DFT results

At the r2SCAN+U+rVV10 level, V2W2O11 in C2/m shows a G of 62 GPa and an elastic modulus of 162 GPa.
According to r2SCAN, hexagonal HfSc4N3 in #194 has a G of 85 GPa and an elastic modulus of 211 GPa.
According to r2SCAN, ZrRhIr2Au2 in C2/m has a G of 73 GPa and an elastic modulus of 196 GPa.
According to r2SCAN, monoclinic GaLiSi2O6 in #15 has a G of 70 GPa and an elastic modulus of 178 GPa.
At the r2SCAN level, monoclinic Ti2Cs2O5 in #12 shows a G of 31 GPa and an elastic modulus of 79 GPa.
According to r2SCAN+D4, trigonal CuTe in #164 has a G of 11 GPa and an elastic modulus of 30 GPa.
According to r2SCAN, Cu3PSe3S in Pmn21 has a G of 34 GPa and an elastic modulus of 88 GPa.
According to PBEsol, monoclinic TaY5N6 in #12 has a G of 143 GPa and an elastic modulus of 346 GPa.
According to PBEsol, MgAl2Si10O24 in P1 has a G of 20 GPa and an elastic modulus of 43 GPa.
At the r2SCAN level, NaHf4GaPb2N2 in P63/mmc shows a G of 51 GPa and an elastic modulus of 130 GPa.
At the r2SCAN level, triclinic SrLi3SiO3N in #2 shows a G of 46 GPa and an elastic modulus of 116 GPa.
At the r2SCAN+rVV10 level, Cd2Al6Te11 in C2 shows a G of 18 GPa and an elastic modulus of 46 GPa.
According to r2SCAN, monoclinic Hf6NTe2 in #4 has a G of 29 GPa and an elastic modulus of 75 GPa.
According to r2SCAN, tetragonal Pt2Co3Fe in #123 has a G of 105 GPa and an elastic modulus of 272 GPa.
At the r2SCAN level, hexagonal Mg16TeSe12S3 in #194 shows a G of 37 GPa and an elastic modulus of 94 GPa.
At the r2SCAN+rVV10 level, trigonal Na2Ba4C12H7 in #164 shows a G of 56 GPa and an elastic modulus of 137 GPa.
According to r2SCAN+U+rVV10, orthorhombic Cu2Y2O5 in #33 has a G of 53 GPa and an elastic modulus of 141 GPa.
According to r2SCAN, triclinic V2Cr2Tl3KCl10F2 in #1 has a G of 6 GPa and an elastic modulus of 16 GPa.
At the r2SCAN level, Na4Cu2SbP in Amm2 shows a G of 18 GPa and an elastic modulus of 45 GPa.
According to r2SCAN+rVV10, monoclinic Sn3GeS8 in #10 has a G of 23 GPa and an elastic modulus of 57 GPa.
At the r2SCAN level, triclinic V2Ba2O7 in #2 shows a G of 21 GPa and an elastic modulus of 56 GPa.
At the r2SCAN level, Sr5Ir2O9 in P321 shows a G of 42 GPa and an elastic modulus of 111 GPa.
At the r2SCAN level, tetragonal Al2NiMn in #123 shows a G of 77 GPa and an elastic modulus of 188 GPa.
According to r2SCAN, orthorhombic IrB2 in #59 has a G of 107 GPa and an elastic modulus of 286 GPa.
At the r2SCAN+rVV10 level, tetragonal AgBaTeF in #129 shows a G of 18 GPa and an elastic modulus of 49 GPa.
According to r2SCAN, Y12Hf15N28 in R-3 has a G of 158 GPa and an elastic modulus of 381 GPa.
According to r2SCAN+rVV10, Y6N5 in C2/m has a G of 104 GPa and an elastic modulus of 251 GPa.
At the r2SCAN level, monoclinic BeMn15Ca7BaP16 in #8 shows a G of 46 GPa and an elastic modulus of 111 GPa.
At the r2SCAN+rVV10 level, tetragonal Gd3Si6N11 in #100 shows a G of 105 GPa and an elastic modulus of 257 GPa.
According to r2SCAN+rVV10, triclinic AlCdMg3AgY3K3Se5S7 in #1 has a G of 22 GPa and an elastic modulus of 57 GPa.
According to r2SCAN+rVV10, trigonal Bi4CaO9 in #147 has a G of 17 GPa and an elastic modulus of 47 GPa.
At the r2SCAN level, monoclinic CuY2LuO6 in #13 shows a G of 71 GPa and an elastic modulus of 186 GPa.